Simulation summary

Within r²SCAN, YIr$_{2}$B$_{2}$ [Fddd] is found to have an avg. Bader vol. (Y) of 14.9 Å^3, an avg. Bader vol. (Ir) of 20.3 Å^3 and an avg. Bader vol. (B) of 8.7 Å^3.

Sc8C3ON3 [R-3m] was studied in r²SCAN, where its bulk modulus equals 171 GPa.